First-principles data

r2SCAN+rVV10 gives O2 adsorbed on the clean Cu(100) surface (molecular adsorption, coverage 0.99 nm⁻²) (remark: this method missed its lab check) an E_ads (negative for stable adsorption) of -2.05 eV.

RPBE on rescaled rev-vdW-DF2 geometries predicts that S-doped stepped Ir(211) (one dopant atom on the Ir site 4.6 Å below the surface) (remark: the same calculation in rev-vdW-DF2 missed its lab check on pure metals) has a S-for-Ir substitutional energy with μ(S) = E(H2S, gas) − E(H2, gas) and μ(Ir) = E(solid Ir) per atom of 2.93 eV.